polar orthorhombic (Pca21) ZrO2 with Ca on 3.12% of the cation sites and Nb on 6.25% of the cation sites, fully relaxed, one Zr29Nb2CaO64 special quasirandom structure (SQS), single-domain, x_1 along the long axis and x_3 along P, with P referenced to fluorite
functional: r2SCAN+rVV10
remark: not checked against measurements
e33: -1.65 C/m2
e31: -1.85 C/m2
e32: -1.94 C/m2
e15: -0.25 C/m2
e24: 0.79 C/m2

Hf0.5Zr0.5O2:Gd (Pca2₁, 6.25% cation-site substitution, 1.56% of O sites vacant for charge balance), biaxially strained (+1%) (001) film, one Hf15Zr15Gd2O63 special quasi-random supercell, monodomain state, direction 1 the long axis and direction 3 the polar axis, with P measured from fluorite
functional: r2SCAN+rVV10
remark: not checked against measurements
e33: -1.77 C/m2
e31: -1.92 C/m2
e32: -1.72 C/m2
e15: -0.34 C/m2
e24: 0.57 C/m2

Nb-doped polar orthorhombic (Pca2_1) Hf0.5Zr0.5O2 with Nb on 12.5% of the cation sites and compensating vacancies on 3.12% of the cation sites, fully relaxed, one Zr14Hf13Nb4O64 special quasirandom structure (SQS), single-domain, x_1 along the long axis and x_3 along P, with P referenced to fluorite
functional: r2SCAN+rVV10
remark: not checked against measurements
e33: -1.92 C/m2
e31: -2.56 C/m2
e32: -2.33 C/m2
e15: -0.34 C/m2
e24: 0.47 C/m2

wurtzite AlN with 33.3% Mg and 16.7% Ta on the cation sublattice, cell and ions relaxed to zero stress, one Al24Mg16Ta8N48 SQS cell, single ferroelectric domain
functional: PBEsol
remark: not checked against measurements; functionals disagree widely
e33: 3.41 C/m2

wurtzite-type AlN with Y substituting 8.33% of the cations in c-axis-oriented columns, unstrained single-domain Al44Y4N48 supercell
functional: PBEsol
remark: not checked against measurements
e33: 1.64 C/m2
e31: -0.66 C/m2
e15: -0.40 C/m2
effective piezoelectric stress coefficient e31,f of a clamped film: -1.21 C/m2

Hf0.5Zr0.5O2:Lu (Pca2₁, 12.5% cation-site substitution, 3.12% of O sites vacant for charge balance), fully relaxed, one Hf14Zr14Lu4O62 special quasirandom structure (SQS), single-domain, x_1 along the long axis and x_3 along P, with P referenced to fluorite
functional: PBEsol
remark: not checked against measurements; functionals disagree widely
e33: -0.55 C/m2

wurtzite Zn0.67Mg0.33O with Hf on 2.08% of the cation sites and compensating vacancies on 2.08% of the cation sites, stress-free, one quasi-random Zn30Mg16HfO48 cell, single domain
functional: r2SCAN
remark: not checked against measurements
e33: 1.74 C/m2
e31: -0.56 C/m2
e15: -0.40 C/m2
effective piezoelectric stress coefficient e31,f of a clamped film: -1.76 C/m2

Pca2₁ HfO2, monodomain (001) film at a biaxial strain of +1%, Voigt axes set with 1 on the long axis and 3 on the polarization vector counted from the fluorite structure
functional: PBEsol
remark: not checked against measurements
e33: -1.64 C/m2
e31: -2.04 C/m2
e32: -1.50 C/m2
e15: -0.37 C/m2
e24: 0.60 C/m2

wurtzite-structure ZnO, (0001)-oriented film, ε = -2% (biaxial), monodomain
functional: PBEsol
remark: not checked against measurements
e33: 1.03 C/m2
e31: -0.81 C/m2
e15: -0.58 C/m2
effective piezoelectric stress coefficient e31,f of a clamped film: -1.29 C/m2

wurtzite-type AlN with Y substituting 25% of the cations in c-axis-oriented columns, unstrained single-domain Al36Y12N48 supercell
functional: HSE06
remark: not checked against measurements
e33: 1.86 C/m2
e31: -0.69 C/m2
e15: -0.41 C/m2
effective piezoelectric stress coefficient e31,f of a clamped film: -1.41 C/m2

polar orthorhombic (Pca21) Hf0.5Zr0.5O2 with La on 6.25% of the cation sites and Ta on 6.25% of the cation sites, biaxially strained (-2%) (001) film, one Hf14Zr14La2Ta2O64 special quasi-random supercell, monodomain state, direction 1 the long axis and direction 3 the polar axis, with P measured from fluorite
functional: r2SCAN
remark: not checked against measurements
e33: -0.86 C/m2
e31: -1.13 C/m2
e32: -1.50 C/m2
e15: -0.07 C/m2
e24: 0.89 C/m2

polar orthorhombic (Pca21) ZrO2 with Ge on 3.12% of the cation sites and Ti on 3.12% of the cation sites, fully relaxed, one Zr30GeTiO64 special quasirandom structure (SQS), single-domain, x_1 along the long axis and x_3 along P, with P referenced to fluorite
functional: r2SCAN+rVV10
remark: not checked against measurements
e33: -2.04 C/m2
e31: -2.68 C/m2
e32: -2.39 C/m2
e15: -0.45 C/m2
e24: 0.90 C/m2

Al- and F-doped o-Hf0.5Zr0.5O2 (Pca2₁), Al on 3.12% of cation sites and F on 1.56% of anion sites, fully relaxed, one Zr16Hf15AlO63F special quasirandom structure (SQS), single-domain, x_1 along the long axis and x_3 along P, with P referenced to fluorite
functional: r2SCAN+rVV10
remark: not checked against measurements
e33: -1.52 C/m2
e31: -1.83 C/m2
e32: -1.71 C/m2
e15: -0.32 C/m2
e24: 0.65 C/m2

HfO2:Y (Pca2₁, 6.25% cation-site substitution, 1.56% of O sites vacant for charge balance), biaxially strained (+1%) (111) film, one Hf30Y2O63 special quasi-random supercell, monodomain state, direction 1 the long axis and direction 3 the polar axis, with P measured from fluorite
functional: r2SCAN
remark: not checked against measurements
e33: -1.18 C/m2
e31: -2.07 C/m2
e32: -1.49 C/m2
e15: -0.35 C/m2
e24: 0.58 C/m2

wz-GaN with a cation-site Sc concentration of 33.3%, (0001)-oriented film at -3% biaxial strain, single Ga32Sc16N48 special quasirandom structure, monodomain
functional: PBEsol
remark: not checked against measurements
e33: 0.76 C/m2
e31: -0.65 C/m2
e15: -0.45 C/m2
effective piezoelectric stress coefficient e31,f of a clamped film: -0.98 C/m2

wz-Al0.67Sc0.33N with a cation-site In concentration of 12.5%, cell and ions relaxed to zero stress, one Al26Sc16In6N48 SQS cell, single ferroelectric domain
functional: LDA
remark: not checked against measurements
e33: 2.56 C/m2
e31: -0.76 C/m2
e15: -0.29 C/m2
effective piezoelectric stress coefficient e31,f of a clamped film: -2.53 C/m2